Calculated properties

Compound & System & Method & Remark & Result \\
\hline
hydroxylated wz-ZnO(0001) at a bridging-OH density of 5.6 nm⁻² & reaction O-H* + SnCl4 → O-SnCl3* + HCl (first ligand exchange), in-plane supercell area of 1.08 nm² & transition-state theory on HSE06-D3(BJ)//r²SCAN+rVV10 & r2SCAN+rVV10 missed its lab check on barriers; other bonds change too; the polar slab has an unscreened field; the products lie above the transition state & log10 of the rate constant of crossing the barrier from an intermediate in s⁻¹, 100 °C -6.2; log10 of the rate constant of crossing the barrier from an intermediate in s⁻¹, 200 °C -2.0; log10 of the rate constant of crossing the barrier from an intermediate in s⁻¹, 300 °C 0.8; log10 of the rate constant of crossing the barrier from an intermediate in s⁻¹, 400 °C 2.7 \\
H-terminated Si(100)-(2×1) with one H per dimer atom & reaction Si-H* + FeCp2 → Si-Fe(C5H5)* + CpH (ligand exchange on a hydrogen-ended surface), A = 1.18 nm² per surface cell & transition-state theory on HSE06-D3(BJ)//r²SCAN+rVV10 & not checked against measurements; a spin crossing wasn't calculated & log₁₀ of the first-order rate constant for reaction from the adsorbed state, in s⁻¹, at 100 °C -15.5; log₁₀ of the first-order rate constant for reaction from the adsorbed state, in s⁻¹, at 200 °C -9.4; log₁₀ of the first-order rate constant for reaction from the adsorbed state, in s⁻¹, at 300 °C -5.4; log₁₀ of the first-order rate constant for reaction from the adsorbed state, in s⁻¹, at 400 °C -2.7 \\
clean Ge(100)-p(2×2) with buckled dimers & reaction WF5* → WF4* + F* (further dissociation; following WF6 → WF5* + F*; the grafted W is bonded to one Ge of the surface), A = 1.28 nm² per surface cell & transition-state theory on rev-vdW-DF2//r²SCAN+rVV10 & not checked against measurements & log10(k/s⁻¹) at 100 °C 5.6; log10(k/s⁻¹) at 200 °C 7.0; log10(k/s⁻¹) at 300 °C 8.0; log10(k/s⁻¹) at 400 °C 8.7 \\
Si-CH$_{3}$-terminated α-cristobalite SiO$_{2}$(101) at 4.9 groups nm⁻² & etch step (*O)3Si(CH3) + HF(g) + HF(g) → (*O)3SiF + CH4(g) + HF(g) (HF replacing CH3, with a second HF as the proton's relay), simulation cell of 1.63 nm² & transition-state theory on r²SCAN+rVV10 & this method missed its lab check on barriers & base-10 logarithm of the first-order rate constant in s⁻¹ for reaction of the adsorbed reactant at 25 °C -23.5; base-10 logarithm of the first-order rate constant in s⁻¹ for reaction of the adsorbed reactant at 250 °C -8.5; base-10 logarithm of the first-order rate constant in s⁻¹ for reaction of the adsorbed reactant at 600 °C -0.6 \\
β-Si3N4(0001) with 6.0 NH2 and 6.0 NH per nm² & reaction N-Ta(NH2)(NMe2)3* + NH3 → N-Ta(NH2)2(NMe2)2* + HNMe2 (co-reactant's ligand exchange; following N-H* + Ta(NMe2)5 → N-Ta(NMe2)4* + HNMe2 and then N-Ta(NMe2)4* + NH3 → N-Ta(NH2)(NMe2)3* + HNMe2; the grafted Ta is bonded to one NH of the surface), 1.50 nm² cell & transition-state theory on r²SCAN+rVV10 & this method missed its lab check on barriers & log10 of the first-order rate constant in s⁻¹ for barrier crossing from the adsorbed state at 300 °C 6.8; log10 of the first-order rate constant in s⁻¹ for barrier crossing from the adsorbed state at 400 °C 7.7 \\
hydroxylated α-Al$_{2}$O$_{3}$(0001) with 15.3 bridging OH per nm² & reaction O-H* + Ti(C5Me5)(OMe)3 → O-Ti(C5Me5)(OMe)2* + MeOH (first ligand exchange), in-plane supercell area of 1.37 nm² & transition-state theory on rev-vdW-DF2//r²SCAN+rVV10 & r2SCAN+rVV10 missed its lab check on barriers & log10 of the first-order rate constant in s⁻¹ for barrier crossing from the adsorbed state at 100 °C -2.9; log10 of the first-order rate constant in s⁻¹ for barrier crossing from the adsorbed state at 200 °C 0.3; log10 of the first-order rate constant in s⁻¹ for barrier crossing from the adsorbed state at 300 °C 2.5; log10 of the first-order rate constant in s⁻¹ for barrier crossing from the adsorbed state at 400 °C 4.0 \\
Si0.5Ge0.5(100)-(2×1), with one H on each dimer atom & etch step (*Si)GeH3 + *Ge-H → *Si + *Ge + GeH4(g) (GeH4 leaving, with a neighbour's H; once the site has reacted with 2 H2), at the Ge that starts bonded to H at 1.53, H at 1.53, H at 1.54 and Si at 2.40 Å, whose 2.40 Å bond breaks, 1.22 nm² cell & transition-state theory on rev-vdW-DF2//r²SCAN+rVV10 & r2SCAN+rVV10 missed its lab check on barriers; one random arrangement of the alloy & log10 of the barrier-crossing rate constant in s⁻¹ at 25 °C -11.5; log10 of the barrier-crossing rate constant in s⁻¹ at 250 °C -0.6; log10 of the barrier-crossing rate constant in s⁻¹ at 600 °C 5.2 \\
hydroxylated rutile SnO$_{2}$(110) with 4.7 terminal OH and 4.7 bridging OH per nm² & reaction O-H* + O-SnCl3* → (O)2SnCl2* + HCl (later ligand exchange; following O-H* + SnCl4 → O-SnCl3* + HCl; the grafted Sn is bonded to one O and one OH of the surface), A = 1.29 nm² per surface cell & transition-state theory on r²SCAN+rVV10 & this method missed its lab check on barriers; sensitive to the slab's thickness; the products lie above the transition state & log10(k/s⁻¹) at 100 °C 0.7; log10(k/s⁻¹) at 200 °C 3.2; log10(k/s⁻¹) at 300 °C 4.8; log10(k/s⁻¹) at 400 °C 6.0 \\
InN (10$\bar{1}$0) surface, otherwise clean & reaction In(CH3)2* → InCH3* + CH3* (decomposition of an adsorbed fragment; the group's CH3 moves to a surface In atom that is three or more bonds from its site, and its In atom bonds to a surface N atom that is two bonds from its site) at two bonded surface atoms (In-H and N-In(CH3)2), A = 1.61 nm² per surface cell & transition-state theory on RPBE//r²SCAN+rVV10 & r2SCAN+rVV10 missed its lab check on barriers; the surface rearranged as it relaxed & log k (base 10, s⁻¹) relative to the beginning of the reaction pathway, T = 400 °C 10.5; log k (base 10, s⁻¹) relative to the beginning of the reaction pathway, T = 550 °C 10.8; log k (base 10, s⁻¹) relative to the beginning of the reaction pathway, T = 700 °C 11.0 \\
otherwise clean InP(110) & reaction SiH3* → SiH2* + H* (decomposition of an adsorbed fragment; the group's H moves to a surface P atom that is three or more bonds from its site, and its Si atom bonds to a surface In atom that is two bonds from its site) at two bonded surface atoms (In-SiH3 and P-H), 1.47 nm² cell & transition-state theory on rev-vdW-DF2//r²SCAN+rVV10 & r2SCAN+rVV10 missed its lab check on barriers & log10(k/s⁻¹) at 400 °C 3.1; log10(k/s⁻¹) at 550 °C 4.8; log10(k/s⁻¹) at 700 °C 5.9 \\
hydroxylated bixbyite In2O3(111), with 3.4 bridging OH per nm² & reaction O-H* + InBr3 → O-InBr2* + HBr (first ligand exchange), 1.78 nm² cell & transition-state theory on rev-vdW-DF2//r²SCAN+rVV10 & r2SCAN+rVV10 missed its lab check on barriers; the products lie above the transition state; the saddle may be that of another motion & log₁₀ of the first-order rate constant for reaction from the adsorbed state, in s⁻¹, at 100 °C -7.6; log₁₀ of the first-order rate constant for reaction from the adsorbed state, in s⁻¹, at 200 °C -3.0; log₁₀ of the first-order rate constant for reaction from the adsorbed state, in s⁻¹, at 300 °C 0.0; log₁₀ of the first-order rate constant for reaction from the adsorbed state, in s⁻¹, at 400 °C 2.2 \\
hydroxylated monoclinic HfO$_{2}$($\bar{1}$11) with 2.3 terminal and 2.3 bridging OH/nm² & reaction O-H* + O-Zr(NMe2)3* → (O)2Zr(NMe2)2* + HNMe2 (later ligand exchange; following O-H* + Zr(NMe2)4 → O-Zr(NMe2)3* + HNMe2; the grafted Zr is bonded to two O of the surface), A = 1.31 nm² per surface cell & transition-state theory on HSE06-D3(BJ)//r²SCAN+rVV10 & r2SCAN+rVV10 missed its lab check on barriers; the products lie above the transition state & log10(k/s⁻¹) at 100 °C -3.7; log10(k/s⁻¹) at 200 °C -0.4; log10(k/s⁻¹) at 300 °C 1.8; log10(k/s⁻¹) at 400 °C 3.4 \\
hydroxylated β-Ga$_{2}$O$_{3}$(010) with 5.8 terminal and 5.8 bridging OH/nm² & reaction OH* + phenol → OPh* + H2O (surface group's replacement), A = 1.37 nm² per surface cell & transition-state theory on rev-vdW-DF2//r²SCAN+rVV10 & not checked against measurements; the barrier may be largely the molecule's release from another site; the products lie above the transition state & log₁₀ of the first-order rate constant for reaction from the adsorbed state, in s⁻¹, at 100 °C 6.7; log₁₀ of the first-order rate constant for reaction from the adsorbed state, in s⁻¹, at 200 °C 8.0; log₁₀ of the first-order rate constant for reaction from the adsorbed state, in s⁻¹, at 300 °C 8.8; log₁₀ of the first-order rate constant for reaction from the adsorbed state, in s⁻¹, at 400 °C 9.5 \\
hydroxylated bixbyite Y2O3(111), with 3.1 bridging OH per nm² & reaction O-H* + WF6 → O-WF5* + HF (first ligand exchange), 1.94 nm² cell & transition-state theory on r²SCAN+rVV10 & this method missed its lab check on barriers; a higher saddle may lie on the way; a more strongly bound state lies off this path; other bonds change too & log₁₀ of the first-order rate constant for reaction from the adsorbed state, in s⁻¹, at 100 °C -7.8; log₁₀ of the first-order rate constant for reaction from the adsorbed state, in s⁻¹, at 200 °C -3.5; log₁₀ of the first-order rate constant for reaction from the adsorbed state, in s⁻¹, at 300 °C -0.7; log₁₀ of the first-order rate constant for reaction from the adsorbed state, in s⁻¹, at 400 °C 1.2 \\
amorphous Ta$_{2}$O$_{5}$ with 4.7 OH groups per square nanometer & reaction O-AlMe(OiPr)* + H2O → O-Al(OH)(OiPr)* + CH4 (co-reactant's ligand exchange; following O-H* + AlMe2(OiPr) → O-AlMe(OiPr)* + CH4; the grafted Al is bonded to one O and one OH of the surface), A = 1.27 nm² per surface cell & transition-state theory on HSE06-D3(BJ)//r²SCAN+rVV10 & r2SCAN+rVV10 missed its lab check on barriers; one patch of a glass that a learned potential made & log₁₀ of the first-order rate constant for reaction from the adsorbed state, in s⁻¹, at 300 °C 4.5; log₁₀ of the first-order rate constant for reaction from the adsorbed state, in s⁻¹, at 400 °C 5.8 \\
InAs (110) surface, otherwise clean & reaction Cl* + H* → HCl(g) (recombinative desorption) at two top atoms that face each other across a trough (In-Cl and As-H), A = 1.57 nm² per surface cell & transition-state theory on rev-vdW-DF2//r²SCAN+rVV10 & r2SCAN+rVV10 missed its lab check on barriers; the products lie above the transition state & log10(k/s⁻¹) at 400 °C 9.6; log10(k/s⁻¹) at 550 °C 10.1; log10(k/s⁻¹) at 700 °C 10.5 \\